We ran r2SCAN on La2CuO2 [I4/mmm, no. 139] and found that its DOS within ~0.2 eV of EF is 0.346 states/eV per atom, its orientationally averaged unscreened plasma frequency is 2.968 eV, its in-plane Drude plasma frequency is 3.617 eV, its c-axis unscreened plasma energy is 0.505 eV, its ρ0λ averaged over transport directions is 26.42 10⁻¹⁶ Ω m² and its ρλ figure of merit for basal-plane transport is 17.77 10⁻¹⁶ Ω m².
We ran PBEsol on Mo3Rh5 [Amm2, no. 38] (remark: doubtful: the average over energy may be far from the value at the Fermi level itself, and can even change the other way) and found that its DOS within ~0.2 eV of EF is 0.829 states/eV per atom.